Computed values

Compound, Symmetry, Theory, Result
triclinic NiW3P6O24, P1, r2SCAN+U, mh* (14° from a*) 21 m0; hole eff. mass (7° from [1−1−1]) 35 m0
NH4ZnBP2O8, P-1, r²SCAN, hole eff. mass (22° from [11−1]) 10 m0; hole eff. mass (21° from [1−11]) 12 m0; mh* (23° from b) 19 m0
monoclinic NbBeCaN3, P21/m, r²SCAN, b-axis hole effective mass 0.24 m0; hole effective mass along a 1.2 m0; effective mass of holes along c* 23 m0
rhombohedral Ni2NaAtO6, R3, r2SCAN+U, ab-plane hole mass 12 m0; mh* (∥ c) 22 m0
orthorhombic PtCs2Cl3F, Amm2, r2SCAN+rVV10, hole effective mass along a 6.7 m0
orthorhombic WY2Ba3O9, Immm, r²SCAN, b-axis hole effective mass 0.27 m0
orthorhombic FeBiO4, Cmmm, r2SCAN+U, hole effective mass along a 0.96 m0; mh* (∥ c) 1.9 m0; b-axis hole effective mass 3.2 m0
RhAsP, P21, r²SCAN, mh* (9° from a*) 0.27 m0; b-axis hole effective mass 0.56 m0; mh at 9° to [001] 0.60 m0